Simulation summary

formula; space group; case; functional; remark; highest optical phonon frequency at Γ [cm^-1]
ScGaCO; P63mc; -; MACE-MPA-0 (machine-learned potential); without LO-TO splitting; 496
AsSCl; P63mc; -; PET-MAD-S 1.6+D3(BJ) (machine-learned potential); without LO-TO splitting; 346
PbSiGe2; C2/m; -; PET-OMAD-S (machine-learned potential); without LO-TO splitting; 358
wurtzite aluminum monophosphide; -; -; DFT (PBEsol); without LO-TO splitting; 433
Nb5Ni; Cmmm; -; PET-MAD-S 1.6 (machine-learned potential); without LO-TO splitting; 230
LaNi2B2C (lanthanum nickel borocarbide); I4/mmm; -; MACE-MPA-0 (machine-learned potential); without LO-TO splitting; 1210
NbVAu2; P4/mmm; +1.5% biaxial strain in the (110) plane; DFT (PBEsol); without LO-TO splitting; 216
delta-AuSn; P63/mmc; +0.5% uniaxial strain along [0001]; rev-vdW-DF2; without LO-TO splitting; 149
Sc2SbBi; P63/mmc; -; hybrid DFT (HSE06); without LO-TO splitting; 260
Cd5ZnSSe5; R3; -; HSE12s; without LO-TO splitting; 271
Ta3Co; P4/mmm; -; DFT (PBEsol); without LO-TO splitting; 203
Y2GeSi2; Immm; -; HSE12s; without LO-TO splitting; 400
Pb2CdSnSe4; R3m; -1.6% uniaxial strain along [0001]; MACE-MPA-0 (machine-learned potential); without LO-TO splitting; 165
Pb4SnTe5; Immm; -; PET-OMAD-S (machine-learned potential); without LO-TO splitting; 111
WAs2 (tungsten diarsenide); P63/mmc; -; DFT (r2SCAN); without LO-TO splitting; 334
CaMg2Ag3; P4/mmm; -; PET-OMat-S (machine-learned potential); without LO-TO splitting; 217